| formula | space group | case | functional | remark | result |
|---|---|---|---|---|---|
| PtGe | R-3m | - | r²SCAN+SOC | - | density of states within about 0.2 eV of the Fermi level 0.325 states/eV per atom; mean Fermi velocity 10.18 10⁵ m/s |
| CaCu4Bi2 | R-3m, rhombohedral | - | LDA | - | density of states within about 0.2 eV of the Fermi level 0.327 states/eV per atom |
| RuRhPtAl3 | Amm2, orthorhombic | -3% equibiaxial strain in (001) | r2SCAN | - | density of states within about 0.2 eV of the Fermi level 0.192 states/eV per atom; energy relative to the unstrained cell 32.78 meV/atom; mean in-plane stress, positive in tension -13.76 GPa |
| Ti4ZnCoN2 | Amm2, orthorhombic | - | PBEsol | - | density of states within about 0.2 eV of the Fermi level 0.600 states/eV per atom |
| ordered Hf3Te0.5Se1.5 | Amm2, orthorhombic | - | HSE12 | - | density of states within about 0.2 eV of the Fermi level 0.140 states/eV per atom |
| W2P3 | P-6m2, hexagonal | - | mBEEF | - | density of states within about 0.2 eV of the Fermi level 0.222 states/eV per atom |
| ZrWN | P31m, trigonal | in the TiWN lattice | HSEsol | - | density of states within about 0.2 eV of the Fermi level 0.224 states/eV per atom |
| B20 NiSi | P213 | -3% biaxial strain in the (001) plane, other dimensions held | LDA (VWN) | - | density of states within about 0.2 eV of the Fermi level 0.298 states/eV per atom |
| Y2VCu3 | R-3m, rhombohedral | in the Y2VIr3 lattice | r2SCAN | - | density of states within about 0.2 eV of the Fermi level 0.734 states/eV per atom; spin polarisation near the Fermi level 0.52 %; largest spin moment on one atom 2.525 μB |
| Sc4IrAg3 | P4/mmm, tetragonal | - | HSE06 | - | density of states within about 0.2 eV of the Fermi level 0.590 states/eV per atom |
| La4Mg3Ga | R-3m | at 1 GPa | r²SCAN+SOC | - | density of states within about 0.2 eV of the Fermi level 1.013 states/eV per atom |
| SrPtGe3 | I4mm | - | HISS | - | density of states within about 0.2 eV of the Fermi level 0.270 states/eV per atom |
| Co2ZnSi2 | P4/mbm, tetragonal | - | SCAN+rVV10 | - | density of states within about 0.2 eV of the Fermi level 0.308 states/eV per atom |
| YInSc2Te2 | P4mm, tetragonal | - | WC | - | density of states within about 0.2 eV of the Fermi level 1.022 states/eV per atom |
| In2Te | R-3m, rhombohedral | - | BLYP | - | density of states within about 0.2 eV of the Fermi level 0.087 states/eV per atom |
| Li3Au | Fm-3m | - | r2SCAN | - | density of states within about 0.2 eV of the Fermi level 0.304 states/eV per atom; mean Fermi velocity 7.820 10⁵ m/s; Drude plasma energy (mean over directions) 6.063 eV; resistivity times mean free path, ρλ (mean over directions) 12.54 10⁻¹⁶ Ω m² |
| Pd3InCu2 | P-3m1, trigonal | - | PBEsol | - | density of states within about 0.2 eV of the Fermi level 0.536 states/eV per atom; shear modulus (Hill average) 46.09 GPa; Young's modulus (Hill average) 125.7 GPa; elastic constant C11 199.6 GPa; elastic constant C12 109.2 GPa; elastic constant C13 129.9 GPa |
| D022 VAl3 | I4/mmm | +6.75% shear strain between [100] and [001] | PBEsol | - | density of states within about 0.2 eV of the Fermi level 0.251 states/eV per atom; mean Fermi velocity 2.014 10⁵ m/s; energy relative to the unstrained cell 22.09 meV/atom; shear stress 7.298 GPa |
| ordered Nb0.5Ta0.5Al3 | C2/m, monoclinic | - | SCAN | - | density of states within about 0.2 eV of the Fermi level 0.133 states/eV per atom |
| gamma-FeSi2 | - | +2.4% equibiaxial strain in (001) | LDA | - | density of states within about 0.2 eV of the Fermi level 0.834 states/eV per atom; mean Fermi velocity 4.155 10⁵ m/s; energy relative to the unstrained cell 6.981 meV/atom; mean in-plane stress, positive in tension 4.244 GPa |
| Pd3In | Pm-3m, cubic | uniaxial [110] strain of +1.6% | LDA | - | density of states within about 0.2 eV of the Fermi level 0.847 states/eV per atom; mean Fermi velocity 3.451 10⁵ m/s |
| MAX-phase Zr2InN | - | - | optB86b-vdW | - | density of states within about 0.2 eV of the Fermi level 0.416 states/eV per atom |
| AsTe3 | Pmmm, orthorhombic | in the SbTe3 lattice | N12-SX | doubtful | density of states within about 0.2 eV of the Fermi level 0.472 states/eV per atom; mean Fermi velocity 14.31 10⁵ m/s |
| TiAuIn | P63/mmc, hexagonal | - | PBEsol | - | density of states within about 0.2 eV of the Fermi level 0.937 states/eV per atom; shear modulus (Hill average) 46.14 GPa; Young's modulus (Hill average) 123.8 GPa; elastic constant C11 217.0 GPa; elastic constant C12 131.9 GPa; elastic constant C13 72.65 GPa |